{"compound": "D011 nickel trialuminide", "system": "(001)-oriented surface, 12.0 Å film", "method": "SevenNet-0 (machine-learned potential)", "surface energy [J/m²]": 0.66}
{"compound": "KCNSe", "space_group": "Pbcm", "system": "(010)-oriented surface, 6.7 Å film", "method": "DFT-r2SCAN", "surface energy [J/m²]": 0.18}
{"compound": "AuAg4In", "space_group": "Cmmm", "system": "(100)-oriented surface, 6.1 Å film", "method": "r2SCAN+SOC", "surface energy [J/m²]": 0.96}
{"compound": "PtAu4", "space_group": "I4/m", "system": "(101)-oriented surface, 6.9 Å film", "method": "BEEF-vdW", "remark": "doubtful: it includes the strain energy of another functional's geometry", "surface energy [J/m²]": 1.03}
{"compound": "VPdS2", "space_group": "P-6m2", "system": "(11-20)-oriented surface, 6.1 Å film", "method": "PET-OMAD-S (machine-learned potential)", "surface energy [J/m²]": 1.25}
{"compound": "Pt6Ni2Al", "space_group": "C2/m", "system": "(001)-oriented surface, 7.7 Å film", "method": "N12", "remark": "doubtful: it includes the strain energy of another functional's geometry", "surface energy [J/m²]": 2.26}
{"compound": "HfZrAg", "space_group": "P4/mmm", "system": "(110) surface, 4.5 Å film", "method": "DFT-r2SCAN", "surface energy [J/m²]": 1.81}
{"compound": "Nb3VN4", "space_group": "P3m1", "system": "(11-20)-oriented surface, 7.8 Å film", "method": "DFT-PBEsol", "surface energy [J/m²]": 1.65}